Calculated properties

According to DFT (PBE), orthorhombic MgCdZn₆O₈ in Imm2 has a harmonic average of the effective mass of holes over crystal directions of 0.523 m₀ and a mixing enthalpy with respect to Amm2 MgZn₃O₄ and Amm2 CdZn₃O₄ of 2.690 meV atom⁻¹.